three-coordinated Si dangling-bond site (all three neighbours O) near the interface of SiO2 on a Si(001) substrate, interface model 2, 2.6 Å into the amorphous SiO2 from interface 1 by TASK (remark: one site in one model; one charge is only metastable; its depth differs with its charge; the same calculation in HSE06 missed its lab check) => transition level above valence band of Si (+1/0) -0.53 eV